DFT results

Calculations on F diffusion in bulk fcc Ir with RPBE (remark: the same calculation in r2SCAN missed its lab check) yield a F_Ir–V_Ir pair migration barrier of 2.50 eV and a ΔEm, F interstitial of 1.27 eV.

With ωB97X-D3(BJ), we obtain for the gas-phase conversion of Ti(OH)I3 to Ti(OH)2I2 via protonolysis by H2O with release of HI (remark: a structure keeps a stray imaginary mode) an activation entropy at 298 K and 1 bar relative to the separated reactants on the singlet surface of -143.6 J/(mol K) and a zero-point energy correction to the activation enthalpy from separated reactants (singlet pathway) of -8.4 kJ mol⁻¹.

With HISS, we obtain for C on O's site next to La on Hf's site in monoclinic HfO2 (P21/c) (on the O site with 3 Hf neighbours at a mean 2.08 Å, net spin 2 μB at charge +1 and 1 μB at charge 0, in a metastable form at charge 0) (remark: it has rearranged away from the named sites; one charge is never the lowest (negative U); such barriers missed their lab check, and real ones can be far lower) a classical thermal barrier for electron capture from the 1D configuration-coordinate model, starting charge state +1 of 1.05 eV and a nonradiative electron capture barrier in the Marcus approximation, charge state +1 before capture of 0.51 eV.

With r2SCAN on r2SCAN+rVV10 geometries, we obtain for a surface Cu atom (bonded to 9 Cu, and to Si and Br of the adsorbate; 0.1 Å above the adsorbate-free surface's top heavy atom) beside reacted SiH2Br2 (split into BrH2Si (on Cu) and Br (on Cu)) on Cu(111) (clean surface) (coverage 1.14 × 10¹⁴ cm⁻²) (remark: other products may be lower) an atoms-in-molecules (AIM) charge on Cu in the ground state of 0.05 e and a Bader charge on Cu in the core-hole state, including the charge of the hole of 0.57 e.

With rev-vdW-DF2, we obtain for the AlH(CH3)2Cl* + NiCl* → Al(CH3)2Cl* + NiHCl* step on the (10-11) surface of Ni2Al3 with Al termination (remark: this method missed its lab check; no saddle was found on the path) a barrier along the proposed path, relative to the separately adsorbed reactants of 0.36 eV.

Calculations on a pair made of substitutional C on the N site and substitutional S on the N site in BN (F-43m, no. 216) (charge +1, spin 1/2, about Cs symmetry, nucleus: B with 2 N at 1.52 Å, 1 C at 1.57 Å and 1 S at 1.81 Å, 1.57 Å from the atom with the most spin) with HSE06 yield a CQ(¹¹B) of 1.81 MHz, an asymmetry parameter η of 0.47, a ∫(ρ↑ − ρ↓) dV over the atom's Voronoi cell of 0.044 electrons, a s contribution to the site's PAW-sphere spin magnetisation of 0.004 electrons and a p-orbital spin population in the atom's PAW sphere of 0.027 electrons.

With ωB97M-V/C-PCM//B3LYP-D4, we obtain for the aqueous cleavage of the Si-O bond of Si(C(CH3)3)(CH3)2-OSiH3 (a cluster model of a silylated oxide or low-k film) by HF (3 extra explicit H2O, [etchant] = 1 M, direct route, no adduct) (remark: this method missed its lab check; the change with temperature is unreliable) a common logarithm of the transition-state theory (TST) rate per bond per second in 1 molar etchant at 80 °C of -8.3.

With r2SCAN, we obtain for a Zn atom (neighbours O at 1.87 and 1.90 Å; nearest metal Zn at 2.64 Å; 2.28 Å from the defect) with the most spin in its sphere at an O vacancy holding one H (charge 0; as H on metal; the missing O was bonded to 1 In and 3 Zn; nearest metals Zn at 2.0 Å, Zn at 2.3 Å, Zn at 2.3 Å, In at 2.4 Å and Zn at 2.7 Å) in amorphous oxide of In and Zn in the atomic ratio 1:2 (remark: not checked against measurements; a learned potential made the glass; it may ionize in a larger cell; the isotropic part lacks core polarization; this form is never the stable one in HSE06) a ⁶⁷Zn Fermi contact coupling constant of 299 MHz, a smallest-magnitude principal value of the ⁶⁷Zn hyperfine tensor of 287 MHz, an intermediate-magnitude ⁶⁷Zn A-tensor principal component of 294 MHz and a principal value of A(⁶⁷Zn) with the largest magnitude of 317 MHz.

Calculations on Rh(PF3)* → Rh* + PF3* on the Rh(100) surface with optB88-vdW//rev-vdW-DF2 (remark: the same calculation in rev-vdW-DF2 missed its lab check; a ligand is bound by another atom than usual; the saddle is mainly another motion than the bond's breaking) yield a barrier height from the adsorbed reactant to the transition state of 0.02 eV.

With r2SCAN+rVV10, we obtain for the band of the bend of OH bonded to Si (mixed with the Si-O stretch of OH bonded to Si; motion of the slab's own bonds; 2 modes per cell) at the reacting site before the step O-H* + MoCl5 → O-MoCl4* + HCl on α-cristobalite SiO2(101) with 4.9 single silanols per nm² (1.6 nm² cell) a contribution of the assigned motion to the band of 60 %.

Calculations on the reaction H2O2 + SiH2(OH)(GeH3) → H2O + SiH(OH)2(GeH3) in aqueous solution (un-ionized molecules at 1 M in pure water, without explicit solvation) with ωB97M-V/C-PCM//B3LYP-D4 (remark: checked against only a few measurements) yield a reaction free energy at 25 °C of -434.9 kJ mol⁻¹.

With transition-state theory on RPBE with r2SCAN+rVV10's prefactor, we obtain for Zn_1 on Al(100) (remark: the same calculation in r2SCAN+rVV10 missed its lab check on barriers) a single-path hopping rate in the most favourable direction at 25 °C of 5900 s⁻¹, a single-path hopping rate in the most favourable direction at 100 °C of 390000 s⁻¹, a single-path hopping rate in the most favourable direction at 250 °C of 4.7e+07 s⁻¹ and a single-path hopping rate in the most favourable direction at 400 °C of 6.6e+08 s⁻¹.